With r²SCAN+rVV10, we obtain for an anatase TiO2 supercell of 16 formula units with 1 W substituting for Ti and 2 N for O (minimum-energy configuration among those sampled, fully optimized, Pm symmetry, axes as in undistorted anatase, ordered a ≤ b) (remark: not checked against measurements) a lattice parameter a of 3.765 Å, a unit-cell edge length b of 3.817 Å, a length of lattice vector c of 9.522 Å, a V/Z of 34.21 Å³ and a largest absolute difference between a cell angle and 90° of 0.4 °. With DFT-r2SCAN, we obtain for the complex formed by indium substituting for hafnium and silicon substituting for hafnium in monoclinic HfO2 (ground-state structure at each charge state q) (remark: not checked against measurements) a defect relaxation volume in charge state -1 at E_F = E_VBM of 4.9 Å³, a relaxation volume of the defect with charge -1, electron chemical potential at the CBM of 4.1 Å³, a dΔE_f/dε for (001) in-plane biaxial strain (positive in tension), q = -1, ε_F = 0 at the VBM of 15 meV/% and a formation energy change per unit tensile strain under [100] uniaxial stress, q = -1, E_F at the valence band maximum of -109 meV/%.